First-principles data

amorphous Ga-Zn oxide (Ga:Zn = 1:5), O atom (bonded to 4 Zn at 1.87 to 2.16 Å), defect-free, quenched sample 5; LAK on r²SCAN geometries (remark: such values missed their lab check; a learned potential made the glass); quadrupole coupling C_Q of ¹⁷O: 2.28 MHz
amorphous Ga-Zn oxide (Ga:Zn = 5:1), O atom (bonded to 3 Ga at 1.85 to 1.88 Å), defect-free, quenched sample 6; r²SCAN with semicore states (remark: such values missed their lab check; a learned potential made the glass); quadrupole coupling C_Q of ¹⁷O: 5.86 MHz
amorphous multicomponent oxide with In, Ga and Zn cations in a mole ratio of 2:1:1, O atom (bonded to 1 In, 2 Ga and 1 Zn; 2.62 Å from the defect) at interstitial H (charge -1; as H on metal; nearest metals Ga at 1.6 Å, In at 2.6 Å, Ga at 2.7 Å, Zn at 2.7 Å and Ga at 2.8 Å); LAK on r²SCAN geometries (remark: such values missed their lab check; a learned potential made the glass; usually not the lowest form at this charge); quadrupole coupling C_Q of ¹⁷O: 1.88 MHz
amorphous In-Ga-Zn oxide (In:Ga:Zn = 4:1:1), O atom (bonded to 3 In, 1 Ga and 1 Zn; to 3 In and 1 Zn without the defect; 3.27 Å from the defect) at interstitial H (charge +1; as a hydroxyl; nearest metals Ga at 2.7 Å, In at 2.7 Å, In at 2.8 Å, In at 2.9 Å and In at 3.0 Å); HSE06 on r²SCAN geometries (remark: such values missed their lab check; a learned potential made the glass; includes a lasting rearrangement of the glass); quadrupole coupling C_Q of ¹⁷O: 3.17 MHz
amorphous In2O3, O atom (bonded to 4 In at 2.11 to 2.33 Å), defect-free, quenched sample 6; r²SCAN with semicore states (remark: such values missed their lab check; a learned potential made the glass); quadrupole coupling C_Q of ¹⁷O: 1.73 MHz
amorphous InZnO_x (In/Zn = 5/1), O atom (bonded to 3 In and 1 Zn; 2.30 Å from the defect) at an O vacancy (charge +2; the missing O was bonded to 3 In and 1 Zn; nearest metals Zn at 2.1 Å, In at 2.4 Å, In at 2.5 Å, In at 2.6 Å and In at 3.1 Å); LAK on r²SCAN geometries (remark: such values missed their lab check; a learned potential made the glass); quadrupole coupling C_Q of ¹⁷O: 2.19 MHz
Ga₂O₃ (amorphous), O atom (bonded to 3 Ga; 4.00 Å from the defect) at an O vacancy holding one H (charge -1; as H on metal; the missing O was bonded to 3 Ga; nearest metals Ga at 1.4 Å, Ga at 1.7 Å, Ga at 2.1 Å, Ga at 3.1 Å and Ga at 3.5 Å); r2SCAN (remark: such values missed their lab check; a learned potential made the glass; metals trap two of the electrons); quadrupole coupling C_Q of ¹⁷O: 5.47 MHz; field-gradient asymmetry η: 0.28
amorphous InGaO_x (In/Ga = 1/5), O atom (bonded to 3 Ga; to 1 In and 2 Ga without the defect; 3.33 Å from the defect) at an O vacancy (charge +2; the missing O was bonded to 1 In and 2 Ga; nearest metals Ga at 2.1 Å, Ga at 2.3 Å, In at 2.4 Å, Ga at 3.1 Å and Ga at 3.2 Å); HSE06 on r²SCAN geometries (remark: such values missed their lab check; a learned potential made the glass; includes a lasting rearrangement of the glass); quadrupole coupling C_Q of ¹⁷O: 4.26 MHz
amorphous GaZnO_x (Ga/Zn = 1/1), O atom (bonded to 2 Ga and 2 Zn; 3.73 Å from the defect) at an O vacancy holding one H (charge -1; as H on metal; the missing O was bonded to 1 Ga and 3 Zn; nearest metals Zn at 1.7 Å, Zn at 1.9 Å, Ga at 2.2 Å, Zn at 2.6 Å and Ga at 3.2 Å); LAK on r²SCAN geometries (remark: such values missed their lab check; a learned potential made the glass; metals trap two of the electrons); quadrupole coupling C_Q of ¹⁷O: 2.33 MHz
amorphous InGaO_x (In/Ga = 1/2), O atom (bonded to 1 In and 2 Ga; 3.64 Å from the defect) at interstitial H (charge +1; as a hydroxyl; nearest metals Ga at 2.4 Å, In at 2.6 Å, In at 2.7 Å, In at 3.0 Å and Ga at 3.1 Å); r2SCAN (remark: such values missed their lab check; a learned potential made the glass); quadrupole coupling C_Q of ¹⁷O: 4.84 MHz; field-gradient asymmetry η: 0.33
amorphous InZnO_x (In/Zn = 1/2), O atom (bonded to 2 In and 2 Zn at 1.92 to 2.22 Å), defect-free quenched configuration #3; r²SCAN with semicore states (remark: such values missed their lab check; a learned potential made the glass); quadrupole coupling C_Q of ¹⁷O: -1.49 MHz
amorphous multicomponent oxide with In, Ga and Zn cations in a mole ratio of 2:1:2, O atom (bonded to 3 In; 3.16 Å from the defect) at an O vacancy with one H 2.2 Å away (charge -1; as H on metal; the missing O was bonded to 3 In and 1 Ga; the metals nearest to the vacant site are Ga at 1.6 Å, In at 2.2 Å, In at 2.5 Å, In at 2.5 Å and Ga at 3.4 Å); LAK on r²SCAN geometries (remark: such values missed their lab check; a learned potential made the glass; it may ionize in a larger cell; metals trap two of the electrons, and in HSE06 such forms are almost never as stable as charge +1); quadrupole coupling C_Q of ¹⁷O: 5.20 MHz
amorphous InZnO_x (In/Zn = 2/1), O atom (bonded to 2 In and 2 Zn at 1.94 to 2.23 Å), defect-free quenched configuration #4; LAK on r²SCAN geometries (remark: such values missed their lab check; a learned potential made the glass; the sign means little, as η is near 1); quadrupole coupling C_Q of ¹⁷O: -2.85 MHz
amorphous Ga-Zn oxide (Ga:Zn = 1:2), O atom (bonded to 1 Ga and 3 Zn; 3.34 Å from the defect) at an O vacancy holding two H (charge 0; as two H on metals; the missing O was bonded to 4 Zn; nearest metals Zn at 1.6 Å, Zn at 1.8 Å, Zn at 2.3 Å, Zn at 2.6 Å and Zn at 3.4 Å); HSE06 on r²SCAN geometries (remark: such values missed their lab check; a learned potential made the glass); quadrupole coupling C_Q of ¹⁷O: -3.00 MHz
amorphous In-Zn oxide (In:Zn = 1:1), O atom (bonded to 2 In and 2 Zn; 2.64 Å from the defect) at an O vacancy (charge +2; the missing O was bonded to 1 In and 3 Zn; nearest metals In at 1.9 Å, Zn at 2.2 Å, Zn at 2.6 Å, Zn at 3.0 Å and Zn at 3.3 Å); HSE06 on r²SCAN geometries (remark: such values missed their lab check; a learned potential made the glass; includes a lasting rearrangement of the glass; the sign means little, as η is near 1); quadrupole coupling C_Q of ¹⁷O: -2.10 MHz
amorphous multicomponent oxide with In, Ga and Zn cations in a mole ratio of 3:2:1, O atom (bonded to 3 Ga; 3.34 Å from the defect) at an O vacancy holding two H (charge +2; as one H on metal and a hydroxyl; the missing O was bonded to 2 In and 1 Ga; nearest metals In at 2.0 Å, In at 2.1 Å, Ga at 2.8 Å, Ga at 3.0 Å and Ga at 3.4 Å); LAK on r²SCAN geometries (remark: such values missed their lab check; a learned potential made the glass); quadrupole coupling C_Q of ¹⁷O: 4.85 MHz
amorphous multicomponent oxide with In, Ga and Zn cations in a mole ratio of 1:1:2, O atom (bonded to 2 In and 1 Zn; 3.21 Å from the defect) at an O vacancy with one H 3.1 Å away (charge -1; as H on metal; the missing O was bonded to 1 In, 1 Ga and 2 Zn; the metals nearest to the vacant site are In at 1.7 Å, In at 2.1 Å, Zn at 2.2 Å, Ga at 2.7 Å and Zn at 3.2 Å); LAK on r²SCAN geometries (remark: such values missed their lab check; a learned potential made the glass; metals trap two of the electrons, and in HSE06 such forms are almost never as stable as charge +1; includes a lasting rearrangement of the glass; the sign means little, as η is near 1); quadrupole coupling C_Q of ¹⁷O: 1.93 MHz
amorphous InGaZnO₄ generated with a cooling rate of 3 K/ps, O atom (bonded to 2 In and 2 Ga; 3.13 Å from the defect) at an O vacancy holding one H (charge -1; as H on metal; the missing O was bonded to 1 In, 1 Ga and 1 Zn; nearest metals Zn at 1.7 Å, In at 2.0 Å, Ga at 2.6 Å, Ga at 3.4 Å and Ga at 3.6 Å); HSE06 on r²SCAN geometries (remark: such values missed their lab check; a learned potential made the glass; metals trap two of the electrons, and in HSE06 such forms are almost never as stable as charge +1); quadrupole coupling C_Q of ¹⁷O: 3.10 MHz
amorphous InGaO_x (In/Ga = 2/1), O atom (bonded to 3 In and 1 Ga; 2.93 Å from the defect) at interstitial H (charge +1; as a hydroxyl; nearest metals In at 2.5 Å, In at 2.5 Å, In at 2.8 Å, In at 3.0 Å and In at 3.1 Å); HSE06 on r²SCAN geometries (remark: such values missed their lab check; a learned potential made the glass); quadrupole coupling C_Q of ¹⁷O: 2.08 MHz
amorphous multicomponent oxide with In, Ga and Zn cations in a mole ratio of 1:4:1, O atom (bonded to 1 In, 1 Ga and 1 Zn; 2.75 Å from the defect) at an O vacancy holding one H (charge -1; as H on metal; the missing O was bonded to 1 In, 1 Ga and 2 Zn; nearest metals Zn at 1.9 Å, Zn at 2.0 Å, Ga at 2.2 Å, In at 2.2 Å and Ga at 3.4 Å); LAK on r²SCAN geometries (remark: such values missed their lab check; a learned potential made the glass; metals trap two of the electrons, and in HSE06 such forms are almost never as stable as charge +1; includes a lasting rearrangement of the glass); quadrupole coupling C_Q of ¹⁷O: 4.11 MHz
amorphous multicomponent oxide with In, Ga and Zn cations in a mole ratio of 10:1:1, O atom (bonded to 3 In at 2.05 to 2.16 Å), defect-free quenched configuration #5; LAK on r²SCAN geometries (remark: such values missed their lab check; a learned potential made the glass); quadrupole coupling C_Q of ¹⁷O: 4.47 MHz
amorphous multicomponent oxide with In, Ga and Zn cations in a mole ratio of 1:2:1, O atom (bonded to 1 In, 1 Ga and 1 Zn; 2.97 Å from the defect) at interstitial H (charge +1; as a hydroxyl; nearest metals Zn at 2.3 Å, In at 2.4 Å, Ga at 2.6 Å, In at 2.6 Å and Ga at 2.8 Å); HSE06 on r²SCAN geometries (remark: such values missed their lab check; a learned potential made the glass); quadrupole coupling C_Q of ¹⁷O: 4.81 MHz
amorphous multicomponent oxide with In, Ga and Zn cations in a mole ratio of 2:3:1, O atom (of a hydroxyl; neighbours Ga at 1.85 Å (which has 4 O), Zn at 2.11 Å (5 O); H at 0.980 Å; 0.98 Å from the defect) at interstitial H (charge -1; as a hydroxyl; nearest metals Ga at 2.3 Å, Zn at 2.5 Å, Zn at 2.8 Å, Ga at 2.9 Å and In at 2.9 Å); HSE06 on r²SCAN geometries (remark: such values missed their lab check; a learned potential made the glass; it may ionize in a larger cell; metals trap two of the electrons, and in HSE06 such forms are almost never as stable as charge +1; the sign means little, as η is near 1); quadrupole coupling C_Q of ¹⁷O: -6.07 MHz; field-gradient asymmetry η: 0.97
amorphous multicomponent oxide with In, Ga and Zn cations in a mole ratio of 3:1:2, O atom (bonded to 3 Ga; 3.16 Å from the defect) at an O vacancy with one H 3.6 Å away (charge -1; as H on metal; the missing O was bonded to 3 In and 1 Ga; the metals nearest to the vacant site are Zn at 1.5 Å, Ga at 1.6 Å, In at 2.5 Å, Zn at 2.8 Å and Zn at 3.5 Å); r2SCAN (remark: such values missed their lab check; a learned potential made the glass; it may ionize in a larger cell; metals trap two of the electrons, and in HSE06 such forms are almost never as stable as charge +1); quadrupole coupling C_Q of ¹⁷O: 5.24 MHz; field-gradient asymmetry η: 0.42